Computed values

Ta-terminated Ta2N (0001) (ε-Fe2N type) with a Nb (110) overlayer was studied in r2SCAN+rVV10, where its separation work equals 5.52 J/m2, its work of adhesion (capped at twice the metal surface energy) equals 4.96 J/m2, its contact angle θ equals 0 ° and its interface spacing equals 2.35 Å.
Fd-3m Bi2Ir2O7(111) on Pnma TiSi(001) was studied in r2SCAN+rVV10, where its ideal work of separation (W_sep) equals 3.12 J/m2, its shortest film–substrate distance equals 1.71 Å and its ΔΦ (Bi2Ir2O7 relative to TiSi) equals -0.0888 eV.
α-Al (111) deposited on wolframite-type NiWO4 (120) was studied in r2SCAN+rVV10 (remark: this method failed a lab check: work of separation), where its ideal work of separation (W_sep) equals 1.02 J/m2.
Within r2SCAN+rVV10, P-6m2 WC(10-11) on P-6m2 NbN(10-11), fit 2 is found to have an ideal work of separation (W_sep) of 6.57 J/m2, a shortest film–substrate distance of 2.16 Å and a ΔΦ (WC relative to NbN) of 0.595 eV.